Simulation summary

Compound  Space group  Method  Electronic band gap at 300 K from the r2SCAN+rVV10 functional [eV]
AgCu3In4Te8  P1  r²SCAN  0.39